zinc-blende ZnSe [F-43m], vacancy of Se next to a vacancy of Zn, in its lowest form at each charge
functional: HSE06 hybrid DFT
remark: it may have changed its form; not checked against measurements
ε(+1/0) − E_VBM at -2% (001) biaxial strain, lowest-energy orientation: 0.071 eV

silicon (Si), O interstitial complexed with a Pt substitutional (O_i–Pt_Si), lowest-energy structure taken separately for each charge
functional: HSE06 hybrid DFT
remark: a charge isn't stable at this strain
ε(+1/0) − E_VBM at -2% (001) biaxial strain, lowest-energy orientation: -0.173 eV
ε(+1/0) − E_VBM at +2% (001) biaxial strain, lowest-energy orientation: -0.119 eV
ε(+1/0) − E_VBM for the lowest-energy orientation under [110] uniaxial stress at -1% strain: -0.022 eV

diamond-cubic Ge [Fd-3m], Pt on Ge's site, in its lowest form at each charge
functional: HSE06 hybrid DFT
remark: the spin is unsure; a charge isn't stable at this strain
ε(+1/0) − E_VBM at -2% (001) biaxial strain, lowest-energy orientation: -0.163 eV
ε(+1/0) − E_VBM at +2% (001) biaxial strain, lowest-energy orientation: -0.125 eV
ε(+1/0) − E_VBM for the lowest-energy orientation under [110] uniaxial stress at -1% strain: -0.013 eV